{"compound": "Al(C2H5)2(2,4-pentanedionate) on IrAl(110) with Al/Ir termination", "system": "acac: acetylacetonate", "method": "r²SCAN+rVV10//rev-vdW-DF2", "remark": "the same calculation in rev-vdW-DF2 missed its lab check; a bond is so stretched that an adsorbate may be little more than its pieces", "adsorption energy (negative if bound) [eV]": -2.44, "formation energy (against Al(s), CH4(g), H2O(g) and H2(g)) [eV]": 4.70}
{"compound": "MoF6 adsorbed on a bare NiSi(010) slab, Pnma convention with the shortest lattice constant along b", "system": "coverage 0.89 × 10¹⁴ cm⁻², molecular state", "method": "vdW-DF2", "remark": "not checked against measurements; partly dissociated, with a bond stretched by over 18%; the thin slab distorts; the surface is metastable, as it has a lower form; at best metastable, as a reacted form is lower in r2SCAN+rVV10", "adsorption energy (negative if bound) [eV]": -2.72}
{"compound": "Cu(acac)2 adsorbed on bare Cu(111)", "system": "coverage 0.67 per nm², intact", "method": "rev-vdW-DF2", "remark": "the same calculation in r2SCAN+rVV10 missed its lab check", "adsorption energy (negative if bound) [eV]": -1.49}
{"compound": "HCHO on a (2×2)-O overlayer at hcp hollows on Ru(0001), θ_O = 1/4 ML", "system": "coverage 0.99 × 10¹⁴ cm⁻², molecular state", "method": "r²SCAN+rVV10", "remark": "not checked against measurements", "adsorption energy (negative if bound) [eV]": -1.39}
{"compound": "CF3I adsorbed on the hydroxylated α-Al2O3 (0001) surface (15.3 bridging OH nm⁻²)", "system": "coverage 0.73 × 10¹⁴ cm⁻², molecular state", "method": "rev-vdW-DF2//r²SCAN+rVV10", "remark": "not checked against measurements", "adsorption energy (negative if bound) [eV]": -0.53}
{"compound": "AlMe3 adsorbed on fluorinated bixbyite Y2O3(111), with 3.1 bridging F per nm²", "system": "coverage 0.52 × 10¹⁴ cm⁻², molecular state", "method": "rev-vdW-DF2//r²SCAN+rVV10", "remark": "not checked against measurements; counts from the monomer, though the vapour can be largely dimers", "adsorption energy (negative if bound) [eV]": -2.16}
{"compound": "atomic I adsorbed on Si-terminated CoSi2(111) precovered with 16.1 Si per nm²", "system": "lateral cell area: 1.12 nm²", "method": "rev-vdW-DF2", "remark": "this method missed its lab check on clean surfaces", "adsorption energy (negative if bound) [eV]": -2.55, "change in adsorption energy from the clean surface (positive if weaker) [eV]": -0.03}
{"compound": "acetic acid adsorbed on amorphous SiO2 with 4.1 Si-CH3 per nm²", "system": "coverage 0.69 × 10¹⁴ cm⁻², molecular state", "method": "ωB97M-V//r²SCAN+rVV10", "remark": "not checked against measurements; one small patch, and a learned potential made the glass; at best metastable, as a reacted form is lower in r2SCAN+rVV10", "adsorption energy (negative if bound) [eV]": -0.62}
{"compound": "MoOCl2 on Si-terminated tetragonal MoSi2(112)", "method": "rev-vdW-DF2", "remark": "this method missed its lab check; some starts fell apart, so it may be short-lived", "adsorption energy (negative if bound) [eV]": -4.08, "formation energy (against Mo(s), HCl(g), H2O(g) and H2(g)) [eV]": -3.00}
{"compound": "TiBr4 on Si(100)-(2×1) where every dimer carries one OH on one atom and one H on the other, the OH always on the same side of the row", "system": "coverage 0.85 × 10¹⁴ cm⁻², molecular state", "method": "r²SCAN+rVV10", "remark": "not checked against measurements", "adsorption energy (negative if bound) [eV]": -0.86}
{"compound": "MoOF4 adsorbed on Mo(110) precovered with 23.2 B per nm²", "system": "1.12 nm² cell", "method": "r²SCAN+rVV10//rev-vdW-DF2", "remark": "the same calculation in rev-vdW-DF2 missed its lab check on clean surfaces", "adsorption energy (negative if bound) [eV]": -0.53}
{"compound": "adsorbed SiH3F on W(110)", "method": "optB88-vdW//rev-vdW-DF2", "remark": "the same calculation in rev-vdW-DF2 missed its lab check", "adsorption energy (negative if bound) [eV]": -2.49, "formation energy (against HF(g), SiH4(g) and H2(g)) [eV]": -3.65}
{"compound": "AlH3(N(CH3)3) adsorbed on Al-terminated Al3Ta(110) precovered with 3.6 N(CH3)2 per nm²", "system": "lateral cell area: 1.4 nm²", "method": "RPBE//rev-vdW-DF2", "remark": "the same calculation in rev-vdW-DF2 missed its lab check on clean surfaces; an adsorbed state may be short-lived", "adsorption energy (negative if bound) [eV]": 0.33}
{"compound": "MeOH adsorbed on GaN(0001), with OH on three in four of the top Ga atoms and H2O on the rest", "system": "coverage 0.95 × 10¹⁴ cm⁻², molecular state", "method": "HSE06-D3//r²SCAN+rVV10", "remark": "not checked against measurements; the slab has an unscreened polarization field; the surface is metastable, as it has a lower form", "adsorption energy (negative if bound) [eV]": -0.79}
{"compound": "COS on clean C54-TiSi2(001)", "system": "coverage 0.64 × 10¹⁴ cm⁻², molecular state", "method": "r²SCAN+rVV10", "remark": "not checked against measurements; partly dissociated, with a bond stretched by over 18%; the thin slab distorts; the surface is metastable, as it has a lower form", "adsorption energy (negative if bound) [eV]": -2.56}
{"compound": "SF4 adsorbed on the (0001) face of β-Si3N4 carrying 6.0 × 10¹⁴ cm⁻² NH2 and 6.0 × 10¹⁴ cm⁻² NH", "system": "coverage 0.67 × 10¹⁴ cm⁻², molecular state", "method": "RPBE-D3//r²SCAN+rVV10", "remark": "not checked against measurements", "adsorption energy (negative if bound) [eV]": -0.68}
{"compound": "HNEtMe adsorbed on hydroxylated monoclinic ZrO2(-111), with 4.5 bridging OH per nm²", "system": "coverage 0.75 × 10¹⁴ cm⁻², molecular state", "method": "RPBE-D3//r²SCAN+rVV10", "remark": "not checked against measurements", "adsorption energy (negative if bound) [eV]": -1.23}
{"compound": "TiCl4 adsorption on isolated single-layer h-BN without a substrate", "system": "coverage 0.74 × 10¹⁴ cm⁻², molecular state", "method": "rev-vdW-DF2//r²SCAN+rVV10", "remark": "not checked against measurements", "adsorption energy (negative if bound) [eV]": -0.36}
{"compound": "NbCl5 on a (2×2)-O overlayer at fcc hollows on Ir(111), θ_O = 1/4 ML", "system": "coverage 0.98 × 10¹⁴ cm⁻², molecular state", "method": "r²SCAN+rVV10", "remark": "not checked against measurements; partly dissociated, with a bond stretched by over 18%; at best metastable, as a reacted form is lower in r2SCAN+rVV10; a bond of the surface opens", "adsorption energy (negative if bound) [eV]": -2.92}
{"compound": "EtSH adsorbed on bare RuAl(110)", "system": "coverage 1.00 per nm², intact", "method": "r²SCAN+rVV10", "remark": "this method missed its lab check; at best metastable, as a reacted form is lower in r2SCAN+rVV10", "adsorption energy (negative if bound) [eV]": -1.85}
{"compound": "HCOOH on the fully Si–H terminated 4H-SiC(0001) surface", "system": "coverage 1.02 × 10¹⁴ cm⁻², molecular state", "method": "rev-vdW-DF2//r²SCAN+rVV10", "remark": "not checked against measurements", "adsorption energy (negative if bound) [eV]": -0.16}
{"compound": "adsorbed CH3NH2 on Al/Co-terminated CoAl(110)", "method": "rev-vdW-DF2", "remark": "this method missed its lab check", "adsorption energy (negative if bound) [eV]": -1.11, "formation energy (against CH4(g), NH3(g) and H2(g)) [eV]": -0.07}
{"compound": "HfCp2Cl2 adsorbed on bare Cu2O(111)", "system": "coverage 0.81 per nm², intact", "method": "RPBE-D3//r²SCAN+rVV10", "remark": "not checked against measurements; partly dissociated, with a bond stretched by over 18%", "adsorption energy (negative if bound) [eV]": -2.62}
{"compound": "HfCl4 adsorbed on hydroxylated anatase TiO2(001), with 4.7 terminal OH per nm²", "system": "coverage 0.78 per nm², intact", "method": "rev-vdW-DF2//r²SCAN+rVV10", "remark": "not checked against measurements; the real surface's reconstruction is left out", "adsorption energy (negative if bound) [eV]": -0.96}